DFT results

With r2SCAN, we obtain for O_i defect in amorphous In-Zn oxide, cation ratio In:Zn = 5:1 (charge -1, with O bonded to Zn at 2.02 Å, Zn at 2.02 Å, In at 2.13 Å, In at 2.63 Å) (remark: a learned potential made the glass; a lower form of another sort isn't counted) a Bader charge of that O of -1.09 e.
Calculations on hydrolytic cleavage of the silicon–nitrogen bond of the SiCN model compound Si(CH3)2(NH2)-NHSiH3 by H3O⁺ in aqueous acid (with 3 extra explicit water molecules and 1 M etchant, via an associative route other than the lowest route identified) with ωB97M-V/C-PCM//B3LYP-D4 (remark: this method missed its lab check; ωB97M-V's Si-N barriers are far below those from measured etch rates) yield a Gibbs energy barrier at 25 °C (largest rise from the reactants or any minimum reached first) of 63.7 kJ/mol.
Calculations on Ru/1H-WS2 free-standing monolayer with one S2 double vacancy, both S atoms of a column removed (one Ru atom) with RPBE on r2SCAN+rVV10 geometries (remark: the same calculation in r2SCAN+rVV10 missed its lab check) yield a binding energy (at its deepest site, against the free atom, positive if bound) of 3.77 eV and an energy relative to an adatom on the pristine sheet (at its deepest site) of -1.84 eV.
Calculations on dissociation of adsorbed CHNH into CNH* and H* on Al-terminated RuAl(100) with harmonic transition-state theory on r2SCAN+rVV10//rev-vdW-DF2 (remark: the same calculation in rev-vdW-DF2 missed its lab check on barriers) yield a log10 of the forward rate constant in s⁻¹ (200 °C) of 2.9, a log10 of the forward rate constant in s⁻¹ (300 °C) of 4.6, a log10 of the forward rate constant in s⁻¹ (400 °C) of 5.8 and a log10 of the backward rate constant in s⁻¹ (300 °C, per site at unit coverages) of 11.7.